Calculated properties

CO adlayer on the Si/Ti-terminated C54-TiSi2(131) surface (a < b < c), 1.11 nm² cell
functional: RPBE//rev-vdW-DF2
remark: not checked against measurements; lies above a mixture of thinner and denser layers in rev-vdW-DF2
adsorption energy per adsorbate averaged over the adlayer, 11.8 per square nanometre, negative if bound: -0.46 eV

NO adlayer on the Pt(111) surface, 1.29 nm² cell
functional: rev-vdW-DF2
adsorption energy per adsorbate averaged over the adlayer, 12.4 per square nanometre, negative if bound: -1.43 eV